Calculated properties

Hf2PtTe6 (P-3m1) by r²SCAN+D3(BJ) → heat of formation -0.79 eV per atom
Ga4PAsSb2 (P3m1), on the lattice of In4PAsSb2 by HSE → theoretical energy band gap 0.00 eV
As2OSeS (P1) by r²SCAN+D4 (remark: doubtful: it includes the strain energy of another functional's geometry) → heat of formation -0.51 eV per atom
LaScNi2Ga2 (P-3m1) by DFT-LDA → density of states N(E) averaged over approximately EF ± 0.2 eV 0.767 states/eV per atom
GaAl5P5As (Cm), P = 2 GPa by r²SCAN → atomic volume 20.4 Å^3/atom
Pb3CdS2Se2 (R3m), +3.6% [11-20]/[1-100] shear strain by r²SCAN → theoretical energy band gap 0.79 eV
CsMgSb (P4/nmm) by PET-OMAD-S (machine-learned potential) → bulk modulus B0 19 GPa
HfZrPtSe6 (P3m1), ε_biax = +1% in the (0001) plane by optPBE-vdW → strain energy per atom 2.050 meV atom⁻¹, average of the two in-plane principal stresses (tension taken as positive) 1.310 GPa
Kr (P63/mmc) by r²SCAN+D3(BJ) → atomic volume 46.3 Å^3/atom
ZnSbAs (P3m1) by GGA-PBEsol → bulk modulus B0 69 GPa
LaFClI (R3m), ε_biax = -0.75% in the (0001) plane by HSE06+D3 → lowest zone-centre optic mode frequency (negative when imaginary) 79.23 cm-1
Ti6ZnSi (Pm-3) by GGA-PBEsol → bulk modulus B0 131 GPa
MgAgGaSe3 (Cm) by HSE → cell length a 13.81 Å, length of lattice vector b 4.084 Å, unit cell dimension c 6.045 Å, density 4.748 g cm⁻³, nearest-neighbor distance averaged over all atoms 2.468 Å, angle β between the conventional lattice vectors a and c 115.8 degrees
Ba3Sr3Se2Te4 (C2) by r²SCAN+D3(BJ) (remark: doubtful: it includes the strain energy of another functional's geometry) → mixing enthalpy with respect to Immm Sr3SeTe2 and Immm Ba3SeTe2 14.76 meV atom⁻¹
HgZnSe2 (I-42d) by Stillinger-Weber (force field) → atomic volume 25.3 Å^3/atom
Ge2N2O (Imm2), ε_biax = -0.8% in the (001) plane by TASK → theoretical lowest direct bandgap 4.655 eV
CoNiIr4 (P4/mmm) by HSE → magnetic moment 0.44 Bohr magnetons per atom
Mg2HgZn5S8 (P3m1) by SG4 → theoretical energy band gap 1.14 eV
Mo4Pt3Cu (Cmm2) by rev-vdW-DF2 (remark: doubtful: it includes the strain energy of another functional's geometry) → heat of formation -0.21 eV per atom
Ba3Tl2O6 (I4/mmm) by GGA-PBEsol → density of states N(E) averaged over approximately EF ± 0.4 eV 0.079 states/eV per atom
MgZrRhIn (F-43m) by GGA-PBEsol → bulk modulus B0 117 GPa
La2InS4Cl (C2/m) by HSE → theoretical energy band gap 2.08 eV
NiRe2O8 (P-3m1) by r²SCAN+rVV10 → heat of formation -1.66 eV per atom
V2ReCuAs2 (Imma) by optPBE-vdW → heat of formation -0.11 eV per atom